[TASK on r2SCAN+rVV10 geometries] a shorted capacitor of wurtzite Al0.67Sc0.33N (0001) between Mo(110) electrodes, 8 cation planes thick, ordered alloy with zigzag chains of the rarer cation, bcc Mo strained to fit the film, abrupt single-domain model, with Al in place of all the outermost cations at its top interface, polarized toward the top interface (remark: not checked against measurements): top-interface n-type SBH change from its stoichiometric value = -0.06 eV
[r2SCAN+rVV10] (001)-oriented polar orthorhombic Hf0.5Zr0.5O2 (space group Pca2_1) between short-circuited titanium-terminated TiN(111) electrodes, abrupt-interface monodomain model, ordered alloy 8 cation planes thick, TiN (rock salt) epitaxially strained to the film, P vs. cubic fluorite, added F coverage of 1/2 per outermost cation at the upper interface, P toward the upper interface (remark: not checked against measurements; sensitive to spin; the reference film became distorted at an interface): top-interface n-type SBH change from its stoichiometric value = 0.40 eV
[LDA on r2SCAN+rVV10 geometries] slab of Pca2_1 Hf0.5Zr0.5O2(111) in contact on both sides with the (111) surface of short-circuited platinum electrodes, 6 cation planes thick, ordered alloy, fcc Pt strained to fit the film, abrupt single-domain model, polarization counted from cubic fluorite, with La in place of all the outermost cations and 1/2 O removed for each outermost cation at its top interface, polarized away from the top interface (remark: not checked against measurements; an electrode reconstructed in the reference capacitor): top-interface n-type SBH change from its stoichiometric value = 0.91 eV
[LDA on r2SCAN+rVV10 geometries] a shorted capacitor of polar (Pca21) HfO2 (001) between Mo(110) electrodes, 8 cation planes thick, bcc Mo strained to fit the film, abrupt single-domain model, polarization counted from cubic fluorite, with 1/2 O added and 1/2 H added for each outermost cation at its top interface, polarized toward the top interface (remark: not checked against measurements): top-interface n-type SBH change from its stoichiometric value = -0.58 eV
[PBEsol on r2SCAN+rVV10 geometries] a shorted capacitor of polar (Pca21) Hf0.5Zr0.5O2 (001) between Ta-ended TaN(111) electrodes, 8 cation planes thick, ordered alloy, rock-salt TaN strained to fit the film, abrupt single-domain model, polarization counted from cubic fluorite, with 1 O added for each outermost cation at its top interface, polarized toward the top interface (remark: not checked against measurements; an electrode reconstructed; an electrode reconstructed in the reference capacitor): top-interface n-type SBH change from its stoichiometric value = -0.96 eV